## the gas-phase dissociative electron attachment e⁻ + IrHCl2 → IrHCl⁻ + Cl
r2SCAN-D4//ωB97X-D3(BJ) results
remark: not checked against measurements
thermochemical threshold energy at 0 K: 1.45 eV

## gas-phase dissociative ionization e⁻ + HfCpF → HfCp⁺ + F + 2 e⁻
CCSD(T)//ωB97X-D3(BJ) results
remark: not checked against measurements; a ground state's spin is unsure
thermochemical threshold energy at 0 K: 12.96 eV

## dissociative ionization of gaseous Rh(CO)(PH₃) by electron impact to give Rh(CO) + PH₃⁺ + 2 e⁻
r2SCAN-D4//ωB97X-D3(BJ) results
remark: not checked against measurements
thermochemical threshold energy at 0 K: 11.18 eV

## ionizing electron–Co(SiH₃)(CO)₂ collision in the gas phase that yields the Co(CO)₂ cation, a neutral SiH₃ fragment and 2 free electrons
CCSD(T)//ωB97X-D3(BJ) results
remark: not checked against measurements; a ground state's spin is unsure
thermochemical threshold energy at 0 K: 8.85 eV

## the gas-phase dissociative electron attachment e⁻ + Mo(SiH3)F5 → MoF5 + SiH3⁻
B2GP-PLYP-D3(BJ)//ωB97X-D3(BJ) results
remark: not checked against measurements
thermochemical threshold energy at 0 K: -0.23 eV

## dissociative electron attachment to gas-phase GeF(NH₂)₃ producing GeF(NH₂)₂⁻ and NH₂
CCSD(T)//ωB97X-D3(BJ) results
remark: not checked against measurements
thermochemical threshold energy at 0 K: 1.71 eV

## dissociative electron capture by gaseous YFCl₂ to give YCl₂ + F⁻
B2GP-PLYP-D3(BJ)//ωB97X-D3(BJ) results
remark: not checked against measurements
thermochemical threshold energy at 0 K: 3.35 eV

## gas-phase ion-pair formation e⁻ + TiF2(NMe2) → TiF(NMe2)⁺ + F⁻ + e⁻
ωB97M-V//ωB97X-D3(BJ) results
remark: not checked against measurements
thermochemical threshold energy at 0 K: 9.70 eV

## ionizing electron–GeO(OH) collision in the gas phase that yields the GeO cation, a neutral OH fragment and 2 free electrons
PBE0-D3(BJ)//ωB97X-D3(BJ) results
remark: not checked against measurements
thermochemical threshold energy at 0 K: 12.44 eV

## dissociative electron capture by gaseous ReO₂(OH) to give ReO(OH) + O⁻
r2SCAN-D4//ωB97X-D3(BJ) results
remark: not checked against measurements
thermochemical threshold energy at 0 K: 5.71 eV

## the gas-phase dissociative ionization e⁻ + Si(OH)(OtBu)3 → Si(OtBu)3⁺ + OH + 2 e⁻
PBE0-D3(BJ)//ωB97X-D3(BJ) results
remark: not checked against measurements
thermochemical threshold energy at 0 K: 11.07 eV

## gas-phase ion-pair formation e⁻ + InMe2(OAc) → InMe2⁺ + OAc⁻ + e⁻
ωB97M-V//ωB97X-D3(BJ) results
remark: not checked against measurements
thermochemical threshold energy at 0 K: 7.24 eV